Formula, System, Method, Remark, Bader charge of Cu (ground state) [e], "Bader charge of Cu (with the core hole, counting its charge) [e]"
Cu(100) (clean surface), "surface Cu atom (bonded to 8 Cu, and to 2 C of the adsorbate; 0.1 Å above the adsorbate-free surface's top heavy atom; one of 2 alike) beside reacted MgCp2 (split into C5H5Mg (on Cu) and C5H5 (on Cu)), areal coverage of 0.99 per square nanometer", r2SCAN on r2SCAN+rVV10 geometries, other products may be lower, 0.14, 0.62